Computed values

crystal; space group; system; method; remark; result
Ni2Al3; No. 164; (01-12) facet, axes: 4.0 × 4.0 × 4.9 Å; RPBE//rev-vdW-DF2; not checked against measurements; surface energy 1.67 J/m2
TaN(001)/a-HfO2/TaN(001) sandwich structure; -; interface no. 1; r2SCAN; one small model of the interface; "areal density of N-Hf bonds from electrode to oxide 5.6 per nm²; mean length of N-Hf bonds from electrode to oxide 2.27 Å; areal density of Ta-O bonds from electrode to oxide 9.6 per nm²; mean length of Ta-O bonds from electrode to oxide 2.13 Å"